beta-PbO2, Au substituting for Pb (AuPb), 1 in 8 | MACE-MPA-0 (machine-learned potential) | substitution energy E_sub: 3.37 eV
C2 Ca1 F6 O6 S2 (R-3), two-dimensional (2D) nanosheet, 1 layer | r²SCAN+D4 | electron affinity: 0.95 eV
Ge1 Sc1(001) (Pnma), 10.8 Å film | r²SCAN | theoretical Eg: 0.00 eV
Cl1 H1 Li2(11-20) (R-3m), 8.3 Å film | GGA-PBEsol | IP: 5.22 eV
Be1 Te5 Zn4 (Cm) | GGA-PBEsol | median of the energy distribution of optical transitions: 4.466 eV
Bi1 Br1 Cs1 I5 Sn1 (Cc) | r²SCAN | reciprocal of the direction-averaged inverse hole effective mass: 1.650 m_e
Au1 In1 Pd2 (P4/mmm) | SCAN+rVV10 | density of states within about 0.4 eV of the Fermi energy: 0.213 states/eV per atom
La2 Ni1 Y1 (P4mm) | PET-OMat-S (machine-learned potential) | E_form: -0.14 eV atom⁻¹
C2 N2 Ni1 S1 Se1 (Cm) | HSEsol | theoretical Eg: 2.13 eV
Sc6Ag5Bi (Immm) | HISS | density of states within about 0.4 eV of the Fermi energy: 0.507 states/eV per atom
Hf2 S5 Se1 Sn1 (Cm), two-dimensional (2D) nanosheet, 1 layer | PET-OMat-S+D3(BJ) (machine-learned potential) | E_form: -1.15 eV atom⁻¹
Au3 Co2 Ti3(10-10) (P-62m), 5.9 Å film | LDA | work function: 4.26 eV
Cs2HfBrI5 (I4mm), Te substituting for Br, 1 in 4 | OFR2 (remark: doubtful: it includes the strain energy of another functional's geometry) | substitution energy E_sub: 2.83 eV
Ge2 Ta1 Ti2 Zr1 (P4mm) | optB88-vdW | theoretical Eg: 0.00 eV
Pt8 Ti1(100) (I4/mmm), 12.4 Å film | HSE06 (remark: doubtful: it includes the strain energy of another functional's geometry) | surface energy: 2.31 J m-2
Ca5Ge3H (I4/mcm), neutral H vacancy, 36-atom cell, from the pure elements | r²SCAN | defect formation enthalpy ΔHf: 0.74 eV
Al1 Sb2 Ti5 (C2/c), neutral Al vacancy (VAl), 32-atom cell | PBEsol+DMFT | largest lasting magnetic moment of any d shell in the paramagnetic regime: 0.274 Bohr magnetons | largest instantaneous d-electron local moment: 1.704 Bohr magnetons
Au5 Cu1 Sn6(11-20) (P-31m), 7.4 Å film | HSE06 (remark: doubtful: it includes the strain energy of another functional's geometry) | surface energy: 0.67 J m-2
F2 Mn1 S2 Sr2 (P-4m2), neutral Sr vacancy (VSr), 28-atom cell | HSE06 (remark: doubtful) | net spin magnetic moment per cell: 0.500 Bohr magnetons | largest local spin magnetic moment μ_spin: 4.200 Bohr magnetons
In1 Sb1 Se1 Te2 (R3m) | PET-OMAD-S+D3(BJ) (machine-learned potential) | mean atomic volume: 27.1 Å³/atom
Mg1 Mo2 Si2 (P4/mbm), neutral Mg-on-Mo antisite (MgMo), 30-atom cell, from the pure elements | HSE06 (remark: doubtful: it includes the strain energy of another functional's geometry) | defect formation enthalpy ΔHf: 2.41 eV
Ca6 Ir3 Pd1 Sr4 (P1) | r²SCAN | crystallographic density Dx: 5.008 g/cm³ | average nearest-neighbour interatomic distance: 2.957 Å | cell parameter a: 6.507 Å | cell parameter along the b axis: 8.519 Å | cell parameter along the c axis: 8.767 Å | mean separation ⟨d⟩ between iridium and its 9 closest neighbors: 3.180 Å
Ba1 Bi2 Sn1(010) (Cmcm), 12.3 Å film | HSE06 | theoretical Eg: 0.00 eV
Au1 Bi1 Sn1(11-20) (P3m1), 10.5 Å film | GGA-PBEsol | work function: 4.17 eV
anatase HfO2(110), 5.6 Å film | r²SCAN | average nearest-neighbour interatomic distance: 1.947 Å | slab thickness between the outermost nuclei: 4.556 Å | min. internuclear distance: 1.928 Å
TaSn4S6Se4 (P3m1), P substituting for S (site 6 of 6), 1 in 18 | PET-MAD-S 1.6 (machine-learned potential) (remark: doubtful: it includes the strain energy of another functional's geometry) | substitution energy E_sub: 2.23 eV
Al2 C1 S1(110) (I-42d), 7.1 Å film | r²SCAN | electron affinity: 3.45 eV
Ba6 Ni2 O5 S3 (C2) | PET-OMat-S (machine-learned potential) | polycrystalline shear modulus in the Voigt-Reuss-Hill approximation: 17.99 GPa | isotropic Young's modulus in the Voigt–Reuss–Hill (VRH) scheme: 47.62 GPa | maximum zone-centre phonon frequency ω_max of the modelled cell: 544.7 cm^-1 | ν_VRH: 0.324 | polycrystalline longitudinal elastic wave velocity vl: 3.789 km/s | aggregate shear-wave velocity VS: 1.933 km/s
As1 Au3 Cs1 Rb2 Sb1 (R3m) | OFR2 | electron effective mass m*: 0.32 m_e
In1 N3 Sc1 Y1 (P4/nmm), neutral Y vacancy (VY), 48-atom cell, from the pure elements | GGA-PBEsol | defect formation enthalpy ΔHf: 8.95 eV
Co1 Ge1 Si1 Ti1(100) (Pmn21), 5.7 Å film | WC | work function: 4.49 eV
Cu1 Zn6 Zr2, (0001) slab, about 11 Å thick (on the ordered crystal's own axes), with Ag for the outermost Zn | GGA-PBEsol | work function: 4.50 eV